Simulation summary

r2SCAN ΔSCF on r2SCAN+rVV10 geometries gives a surface O atom (bonded to H and 3 Al; 0.1 Å below the adsorbate-free surface's top heavy atom) beside reacted HI (split into I (on Al) and H (on O)) on clean (0001)-oriented α-Al2O3 surface (θ = 0.73 nm⁻²) (remark: its lab check passed, but had no case like this; other products may be lower) a core-level O 1s binding energy (from the vacuum level of the adsorbate-free surface, calibrated to one measured line) of 537.90 eV, a core-level O 1s binding-energy shift (relative to the substrate's own line) of 2.56 eV, an initial-state part of the O 1s shift (relative to the substrate's own line) of 1.90 eV and a final-state (screening) part of the O 1s shift (relative to the substrate's own line) of 0.66 eV.

r2SCAN ΔSCF on r2SCAN+rVV10 geometries gives an O atom (in a molecule with no bond to the surface; bonded to C and Si; one of 2 alike) of intact adsorbed (3-aminopropyl)triethoxysilane on amorphous SiO2 with 4.1 OH per nm² (coverage 0.69 per nm²) (remark: its lab check passed, but had no case like this; one small patch, and a learned potential made the glass; the surface is metastable, as it has a lower form) a core-level O 1s binding energy (from the vacuum level of the adsorbate-free surface, calibrated to one measured line) of 537.73 eV, a core-level O 1s binding-energy shift (relative to the substrate's own line) of -0.48 eV, an initial-state part of the O 1s shift (relative to the substrate's own line) of -0.33 eV and a final-state (screening) part of the O 1s shift (relative to the substrate's own line) of -0.15 eV.

PBEsol ΔSCF on r2SCAN+rVV10 geometries gives an O atom (in Cl3MoO; bonded to Mo) of the adsorbed product of the step MoOCl4 → MoOCl3* + Cl* on pristine aluminum (111) substrate (θ = 0.91 nm⁻²) (remark: its lab check passed, but had no case like this; the product may have lower forms) a core-level O 1s binding energy (from the Fermi level, calibrated to one measured line) of 530.19 eV.

PBEsol ΔSCF on r2SCAN+rVV10 geometries gives an O atom (in C4O4W; bonded to C, and to Ru of the surface; O-C 1.19 Å, O-surface Ru 2.29 Å) of reacted W(CO)6 (split into C4O4W (on Al and Ru) and 2 × CO (on Ru)) on RuAl(110) (clean surface) (θ = 1.00 nm⁻²) (remark: its lab check passed, but had no case like this; other products may be lower) a core-level O 1s binding energy (from the Fermi level, calibrated to one measured line) of 531.78 eV.

RPBE ΔSCF on r2SCAN+rVV10 geometries gives a surface O atom (bonded to 3 Ru, and to Mo of the adsorbate; 0.1 Å above the adsorbate-free surface's top heavy atom) beside intact adsorbed Mo(NMe2)4 on Ru(0001) with one hcp-bound O atom per four top-layer Ru atoms (2×2 periodicity) (θ = 0.99 nm⁻²) (remark: its lab check passed, but had no case like this; partly dissociated, with a bond stretched by over 18%) a core-level O 1s binding energy (from the Fermi level, calibrated to one measured line) of 530.63 eV.

HSE06 ΔSCF on r2SCAN+rVV10 geometries gives a surface O atom (bonded to 3 Hf, and to Hf of the adsorbate; 0.9 Å below the adsorbate-free surface's top heavy atom) beside the adsorbed product of the step O-H* + O-HfBr3* → (O)2HfBr2* + HBr (earlier: HfBr4 binds at O-H and loses Br as HBr) on monoclinic HfO2(-111) hydroxylated to 2.3 bridged and 2.3 terminal OH groups/nm² (θ = 0.76 nm⁻²) (remark: its lab check passed, but had no case like this; the product may have lower forms) a core-level O 1s binding energy (from the vacuum level of the adsorbate-free surface, calibrated to one measured line) of 535.43 eV and a core-level O 1s binding-energy shift (relative to the substrate's own line) of 0.23 eV.

RPBE ΔSCF on r2SCAN+rVV10 geometries gives an O atom (bonded to H and C, and to Si of the surface) of intact adsorbed CF3COOH on adsorbate-free (111) surface of CoSi2 with Si/Co/Si as its top three atomic layers (θ = 0.91 nm⁻²) (remark: its lab check passed, but had no case like this; at best metastable, as a reacted form is lower) a core-level O 1s binding energy (from the Fermi level, calibrated to one measured line) of 533.56 eV.

r2SCAN ΔSCF on r2SCAN+rVV10 geometries predicts that an O atom (in C5MoO5; bonded to C; O-C 1.14 Å) of reacted Mo(CO)6 (split into C5MoO5 (on Si) and CO (on Si)) on p(2×2) asymmetric-dimer reconstruction of clean Si(100) (θ = 0.85 nm⁻²) (remark: its lab check passed, but had no case like this; other products may be lower; less sure, as electrons probably drifted into a level that the hole pulls down) has a core-level O 1s binding energy (from the vacuum level of the adsorbate-free surface, calibrated to one measured line) of 538.68 eV.

HSE06 ΔSCF on r2SCAN+rVV10 geometries gives a surface O atom (bonded to H and Ga; accepting an H bond from O; 0.4 Å below the surface's top heavy atom) of amorphous InGaZnO4 with 6.9 OH per nm² (remark: its lab check passed, but had no case like this; one small patch, and a learned potential made the glass; the surface is metastable, as it has a lower form) a core-level O 1s binding energy (from the vacuum level, calibrated to one measured line) of 536.49 eV and a core-level O 1s binding-energy shift (relative to the substrate's own line) of 1.95 eV.

LAK ΔSCF on r2SCAN geometries gives an O atom (bonded to 2 Ta at 1.86 to 1.92 Å with an angle of 154°; 4.0 Å into the amorphous Ta2O5 from the electrode's outer plane) in a stack of TiN(001)/a-Ta2O5/TiN(001) stack with 5.2 extra O atoms per nm² (remark: atoms' shifts narrowly missed their lab check; one small model of the interface; the oxide's binding energies are probably too high) a core-level O 1s binding energy (from the Fermi level, calibrated to one measured line) of 530.40 eV.

HSE06 ΔSCF on r2SCAN+rVV10 geometries predicts that a surface O atom (bonded to 2 W; 2.2 Å below the surface's top heavy atom; one of 8 alike) of clean (001)-oriented monoclinic WO3 surface (remark: its lab check passed, but had no case like this) has a core-level O 1s binding energy (from the vacuum level, calibrated to one measured line) of 537.08 eV and a core-level O 1s binding-energy shift (relative to the substrate's own line) of 0.10 eV.

r2SCAN ΔSCF predicts that the mean line of the regular O atoms 3 to 5.5 Å from the metal in the amorphous HfO2 in a stack of non-crystalline HfO2 confined between the (001) faces of two TiN electrodes (remark: one small model of the interface; the stack has a lower, rebuilt form; the oxide's binding energies are probably too high) has a core-level O 1s binding energy (from the Fermi level, calibrated to one measured line) of 531.38 eV.

PBEsol ΔSCF on r2SCAN+rVV10 geometries gives a surface O atom (bonded to 3 Mo, and to Si of the adsorbate; 0.3 Å above the adsorbate-free surface's top heavy atom; one of 2 alike) beside reacted Si2Cl6 (split into Cl4Si2 (on O) and 2 × Cl (on Mo)) on Mo(110), with half a layer of O in threefold hollows (2×1) (coverage 0.89 per nm²) (remark: its lab check passed, but had no case like this; other products may be lower) a core-level O 1s binding energy (from the Fermi level, calibrated to one measured line) of 531.90 eV.

HSE06 ΔSCF on r2SCAN+rVV10 geometries predicts that an O atom (bonded to C; one of 6 alike) of gaseous dicobalt hexacarbonyl tert-butylacetylene (CCTBA) (single molecule in vacuum) has a core-level O 1s binding energy (from the vacuum level, calibrated to one measured line) of 539.48 eV and a core-level O 1s binding-energy shift (relative to O bonded to 2 H in gaseous H2O) of -0.42 eV.

r2SCAN ΔSCF on r2SCAN+rVV10 geometries predicts that a surface O atom (bonded to Ti and 4 Sr; level with the surface's top heavy atom; one of 8 alike) of bare tetragonal SrTiO3(001), SrO-ended (remark: its lab check passed, but had no case like this; the real surface's full reconstruction is left out) has a core-level O 1s binding energy (from the vacuum level, calibrated to one measured line) of 531.60 eV, a core-level O 1s binding-energy shift (relative to the substrate's own line) of 0.15 eV, an initial-state part of the O 1s shift (relative to the substrate's own line) of 0.13 eV and a final-state (screening) part of the O 1s shift (relative to the substrate's own line) of 0.02 eV.

HSE06 ΔSCF on r2SCAN+rVV10 geometries predicts that a surface O atom (bonded to Ga, and to Si of the adsorbate; 0.1 Å above the adsorbate-free surface's top heavy atom) beside the adsorbed product of the step O-H* + SiMe3(NMe2) → O-SiMe3* + HNMe2 on OH/H2O-terminated GaN(0001) (3:1, one adsorbate on each top Ga atom) (θ = 0.95 nm⁻²) (remark: its lab check passed, but had no case like this; the slab has an unscreened polarization field; the surface is metastable, as it has a lower form; the slab's own field lowers the top's lines by roughly 0.2 eV against the substrate's; the product may have lower forms) has a core-level O 1s binding energy (from the vacuum level of the adsorbate-free surface, calibrated to one measured line) of 535.26 eV.

r2SCAN ΔSCF on r2SCAN+rVV10 geometries predicts that a surface O atom (bonded to 4 Zr; 2.1 Å below the surface's top heavy atom; one of 6 alike) of clean (-111)-oriented monoclinic ZrO2 surface (remark: its lab check passed, but had no case like this) has a core-level O 1s binding energy (from the vacuum level, calibrated to one measured line) of 535.05 eV, a core-level O 1s binding-energy shift (relative to the substrate's own line) of -0.10 eV, an initial-state part of the O 1s shift (relative to the substrate's own line) of -0.22 eV and a final-state (screening) part of the O 1s shift (relative to the substrate's own line) of 0.12 eV.

r2SCAN ΔSCF predicts that an O atom (bonded to 4 Al at 1.89 to 2.03 Å; 3.9 Å into the amorphous Al2O3 from the electrode's outer plane) in a stack of amorphous Al2O3 between TiN(001) electrodes (remark: atoms' shifts narrowly missed their lab check; one small model of the interface; the stack has a lower, rebuilt form; the oxide's binding energies are probably too high) has a core-level O 1s binding energy (from the Fermi level, calibrated to one measured line) of 532.87 eV.

HSE06 ΔSCF on r2SCAN+rVV10 geometries predicts that a surface O atom (bonded to 2 Ti; level with the surface's top heavy atom; one of 6 alike) of bare anatase-phase TiO2 (101) substrate has a core-level O 1s binding energy (from the vacuum level, calibrated to one measured line) of 535.64 eV and a core-level O 1s binding-energy shift (relative to the substrate's own line) of -0.01 eV.

r2SCAN ΔSCF on r2SCAN+rVV10 geometries predicts that an O atom (bonded to O, and to Ir of the surface) of intact adsorbed O3 on (111) surface of iridium with 25% of its fcc hollows occupied by oxygen in a 2×2 superstructure (θ = 0.98 nm⁻²) (remark: at best metastable, as a reacted form is lower) has a core-level O 1s binding energy (from the Fermi level, calibrated to one measured line) of 530.67 eV.

r2SCAN ΔSCF on r2SCAN+rVV10 geometries predicts that an O atom (in OH; bonded to H, and to Ti of the surface; accepting an H bond from O) of reacted H2O2 (split into OH (on Ti) and OH (on Si and Ti)) on bare C54-TiSi2(001) (coverage 0.64 per nm²) (remark: its lab check passed, but had no case like this; the thin slab distorts; the surface is metastable, as it has a lower form; other products may be lower) has a core-level O 1s binding energy (from the Fermi level, calibrated to one measured line) of 531.36 eV.